Compound & Symmetry & System & Functional & Surface energy [J/m²] \\
\hline
(11-20) 2H-copper scandium oxide surface & P63/mmc, No. 194 & 4.8 Å thick layer & GGA-PBEsol & 1.2 \\
(11-20) ordered Mg0.75Zn0.25O surface & P3m1, No. 156 & 6.6 Å thick layer & rigid-ion Morse (force field) & 1.2 \\